WTc2Si (Fm-3m) by r²SCAN+rVV10 => mass density 12.18 g/cm^3, atomisation energy per atom 6.95 eV atom⁻¹, total density of states (TDOS) at EF 0.28 per eV per atom
orthorhombic BaBe2O3 (Fddd) by r²SCAN+rVV10 => mass density 4.29 g/cm^3, atomisation energy per atom 6.02 eV atom⁻¹
orthorhombic SrAl2S4 (strontium thioaluminate) (Cccm) by r2SCAN => mass density 2.70 g/cm^3, energy relative to competing phases 9 meV/atom, atomisation energy per atom 4.66 eV atom⁻¹
monoclinic Te3I (C2/m) by rev-vdW-DF2 => mass density 6.04 g/cm^3, energy relative to competing phases 81 meV/atom, total density of states (TDOS) at EF 0.50 per eV per atom
tetragonal TbScBr2Cl4 (P42nm) by r²SCAN+rVV10 => mass density 3.74 g/cm^3, energy relative to competing phases 42 meV/atom
orthorhombic BaNi2Ga3 (Cmcm) by r2SCAN => mass density 7.26 g/cm^3, energy relative to competing phases -28 meV/atom, atomisation energy per atom 3.79 eV atom⁻¹, total density of states (TDOS) at EF 0.47 per eV per atom
triclinic Cs8Sb2O9 (P-1) by PBE => mass density 4.48 g/cm^3, energy relative to competing phases 10 meV/atom, atomisation energy per atom 3.51 eV atom⁻¹
antiperovskite Ce3InN by PBE => mass density 7.59 g/cm^3, energy relative to competing phases -86 meV/atom, atomisation energy per atom 4.96 eV atom⁻¹, total density of states (TDOS) at EF 1.12 per eV per atom